Computed values

formula & space group & system & theory & remark & result & lab value \\
\hline
ordered Sn₀.₂₅Si₀.₇₅ & P4̄m2, tetragonal & As substituting for Sn (site 2 of 2), 1 in 6 & DFT-HSE06 & - & calculated widest band gap in the vicinity of the Fermi level 0.668 eV; calculated occupied-unoccupied gap 0.000 eV & - \\
SnPt₂S₂Se₄ & P3m1, trigonal & neutral S vacancy (next to 3 Sn), 36-atom cell & r²SCANh & doubtful & calculated widest band gap in the vicinity of the Fermi level 0.463 eV; calculated occupied-unoccupied gap 0.463 eV & - \\
ordered Sc₀.₂₅In₀.₃₇₅Ga₀.₃₇₅N & Cm, monoclinic & neutral N vacancy (site 1 of 8), 32-atom cell & r²SCAN+D3(BJ) & - & calculated widest band gap in the vicinity of the Fermi level 1.656 eV; calculated occupied-unoccupied gap 0.000 eV & - \\
GeBi₂Te₄ & R3̄m, rhombohedral & - & DFT-HSE06 & - & calculated widest band gap in the vicinity of the Fermi level 1.035 eV; calculated occupied-unoccupied gap 1.035 eV & band gap = 0.18 eV \\
K2LiAlP2 & Ibam & Cd substituting for Li, 1 in 4 & rev-vdW-DF2 & - & calculated widest band gap in the vicinity of the Fermi level 1.272 eV; calculated occupied-unoccupied gap 0.000 eV & - \\
Tl₂CO₃ & C2/m, monoclinic & neutral Tl vacancy (4-fold site), 36-atom cell & DFT-HSE06 & - & calculated widest band gap in the vicinity of the Fermi level 3.285 eV; calculated occupied-unoccupied gap 0.603 eV; net spin magnetization integrated over the cell 1 μ_B; highest spin magnetic moment among all atomic sites 0.261 μ_B & - \\
Ga3Al19In2Sb24 & P3 & far pair & DFT-r2SCAN & - & calculated widest band gap in the vicinity of the Fermi level 0.801 eV; calculated occupied-unoccupied gap 0.801 eV & - \\
HfPt3Se8 & - & Nb substituting for Pt (site 2 of 2) in a sheet, 1 in 9 & DFT-HSE06 & - & calculated widest band gap in the vicinity of the Fermi level 0.676 eV; calculated occupied-unoccupied gap 0.000 eV & - \\